DFT results

TiPt2 (Cmmm); DFT (PBEsol) (remark: doubtful); magnetic moment per atom: 0.12 μB per atom
CaNi2 (Fd-3m), on the lattice of CaPd2; r2SCAN meta-GGA; magnetic moment per atom: 0.20 μB per atom
Ag3Rh (P-6m2), on the lattice of Ru3Rh; DFT (PBE) (remark: doubtful); magnetic moment per atom: 0.07 μB per atom
TiTaCu2 (P4/mmm), on the lattice of TiTaRu2; DFT (PBEsol); magnetic moment per atom: 0.10 μB per atom
VFe2In (Fm-3m), on the lattice of VFe2Al; DFT-LDA; magnetic moment per atom: 0.00 μB per atom
TaNiSi (F-43m), on the lattice of HfNiSi; DFT (PBEsol); magnetic moment per atom: 0.00 μB per atom
TaVC2 (P-6m2), on the lattice of TaNbC2; DFT-LDA; magnetic moment per atom: 0.00 μB per atom
NiAl (P4/mmm), on the lattice of NiCu; DFT (PBEsol); magnetic moment per atom: 0.00 μB per atom